Simulation summary

According to r2SCAN+U, CrVO3 (P1, no. 1) has an electron effective mass at 3° from the b axis of 13 m_0, an electron effective mass along a direction 4° from [10−1] of 26 m_0 and an electron effective mass along a direction 20° from [101] of 45 m_0.
According to r2SCAN+rVV10, NaSrSmCl6 (P-31c, no. 163) has an effective mass of electrons in the (001) plane of 2.0 m_0 and an electron effective mass along c of 3.6 m_0.
At the r2SCAN+rVV10 level, CsCuPo (C2/m) shows a conduction-band effective mass along b of 0.13 m_0, an electron effective mass along a direction 23° from [101] of 0.15 m_0 and an electron effective mass along a direction 17° from [10−1] of 0.31 m_0.
According to r2SCAN+rVV10, TaCu3Po2Se2 (Cmm2, no. 35) has a me*[100] of 0.58 m_0, a conduction-band effective mass along b of 0.93 m_0 and an electron effective mass along c of 2.1 m_0.
According to r²SCAN, K2O2 (Immm, no. 71) has a me*[100] of 0.72 m_0, a conduction-band effective mass along b of 0.84 m_0 and an electron effective mass along c of 0.90 m_0.
According to r²SCAN, K2CuF4 (Cmce, no. 64) has an electron effective mass along c of 4.2 m_0 and a conduction-band effective mass along b of 4.7 m_0.
At the r2SCAN+rVV10 level, BaP2 (Pc) shows an electron effective mass along c of 0.36 m_0, a conduction-band effective mass along b of 0.57 m_0 and an effective mass of electrons normal to the (100) plane of 1.1 m_0.
According to r²SCAN, SrGa2GeO6 (C2/c) has an electron effective mass at 6° from the c axis of 0.34 m_0 and an effective electron mass m*e (⊥ to that direction) of 0.41 m_0.
At the r²SCAN level, BaSr2WO6 (P21/c, no. 14) shows an effective mass of electrons at an angle of 12° to the crystallographic a axis of 0.75 m_0, a conduction-band effective mass along b of 0.85 m_0 and a conduction-band effective mass at 12° from the normal to the (001) plane of 1.7 m_0.
According to r²SCAN, Cu(O2)(SeO3) (P212121, no. 19) has an electron effective mass along c of 3.5 m_0, a conduction-band effective mass along b of 12 m_0 and a me*[100] of 31 m_0.
At the r2SCAN+rVV10 level, K2TiS3 (C2/c, no. 15) shows an electron effective mass along c of 0.42 m_0, an effective mass of electrons normal to the (100) plane of 7.2 m_0 and a conduction-band effective mass along b of 15 m_0.
At the r2SCAN+rVV10 level, Na4Ba3P4 (Immm) shows a conduction-band effective mass along b of 0.27 m_0, a me*[100] of 0.58 m_0 and an electron effective mass along c of 36 m_0.
According to r2SCAN+rVV10, Si2Se3S (Cm) has an effective mass of electrons at an angle of 4° to the crystallographic a axis of 0.53 m_0, a conduction-band effective mass at 4° from the normal to the (001) plane of 0.65 m_0 and a conduction-band effective mass along b of 2.5 m_0.
According to r²SCAN, KCuRe2O8 (P-3) has an effective mass of electrons in the (001) plane of 3.2 m_0 and an electron effective mass along c of 4.0 m_0.
According to r²SCAN, Ag3In3SnS8 (R-3m, no. 166) has an effective mass of electrons in the (001) plane of 0.36 m_0 and an electron effective mass along c of 0.53 m_0.
According to r²SCAN, Mg3(BO3)(OH)2F (Pm, no. 6) has a conduction-band effective mass along b of 0.70 m_0, an effective mass of electrons at an angle of 20° to the crystallographic a axis of 0.83 m_0 and a conduction-band effective mass at 20° from the normal to the (001) plane of 0.88 m_0.